crystal & symmetry & system & method & remark & E_f [eV] \\
\hline
Ba5TaN4F2 & Amm2, no. 38 & N_i^{0} defect, 36-atom cell, from the pure elements & SOGGA & doubtful: it includes the strain energy of another functional's geometry & -2.47 \\
CdHg3S2Te2 & R3m, no. 160 & v_Cd^{0} defect, 32-atom cell, from the pure elements & r2SCAN+D3(BJ)+SOC & doubtful: it includes the strain energy of another functional's geometry & 2.01 \\
RbH4VO2F4 & C2/c, no. 15 & H_i^{0} defect, 24-atom cell, from the pure elements & r2SCAN+D3(BJ) & - & 1.53 \\
ordered Sn0.1875Ge0.8125 & Cm, no. 8 & v_Ge^{0} defect (site 7 of 13), 48-atom cell, Sn-rich & MACE-MPA-0 (machine-learned potential) & doubtful: a label or description may not fit the structure that was computed & 1.70 \\
Li5NbO5 & C2/c, no. 15 & v_O^{0} defect (site 3 of 3), 44-atom cell, from the pure elements & r2SCAN+D3(BJ)-ATM & - & 6.59 \\
Zr2S3 & P-31c, no. 163 & Zr_i^{0} defect, 40-atom cell, Zr-rich & DFT (PBEsol) & - & -1.28 \\
Ta4WRu3 & I4/mmm, no. 139 & v_W^{0} defect, 32-atom cell, from the pure elements & DFT (PBEsol) & - & 1.82 \\
MgAl10O16 & R3m, no. 160 & Mg_Al^{0} defect (site 3 of 6), 27-atom cell, from the pure elements & LAK & - & 2.91 \\
Cs2Hg3Ge2S8 & P-1 & neutral Ge vacancy, 30-atom cell, from the pure elements & MACE-MPA-0 (machine-learned potential) & - & 2.68 \\
Mg2Y3Au3Zn & Cm, no. 8 & Au_Mg^{0} defect, 27-atom cell, from the pure elements & SevenNet-l3i5 (machine-learned potential) & - & -0.42 \\
SnGe6Si & Amm2 & neutral Ge-on-Sn antisite, 32-atom cell, from the pure elements & HSE06 hybrid DFT & doubtful: it includes the strain energy of another functional's geometry & -0.36 \\
LiBi4Nb3O14 & C2/c & neutral O vacancy (site 3 of 7), 44-atom cell, from the pure elements & r2SCAN+rVV10 & - & 4.72 \\